DFT results

Q: What does r2SCAN give for Cs₄(HSeO₄)₂(H₃AsO₄)(SeO₄) in P2₁?
A: The conduction-band effective mass is 0.61 m_0.